We ran r2SCAN on Ag5Li3 (#123) (+0.5% (110) biaxial strain) and found that its strain along the (110) plane normal is -0.358 %.